First-principles data

PBEsol gives tetragonal ZrMn2As2 (I4/mmm) a formation energy from the elements of -0.45 eV per atom.
HSE06 gives tetragonal BaPdSiGe2 (I4mm) (remark: doubtful: it includes the strain energy of another functional's geometry) a formation energy from the elements of -0.58 eV per atom.